First-principles data

formula  symmetry  functional  result
Pb2MnNbO6  P1  r2SCAN+rVV10  energetic preference for ferromagnetism over the lowest-lying alternative ordering -12 meV per magnetic atom
MoNa4O5  P-1, #2  PBE  volumetric mass density 3.54 g/cm^3; ΔE vs. competing phases 7 meV atom⁻¹; atomisation energy per atom 4.50 eV per atom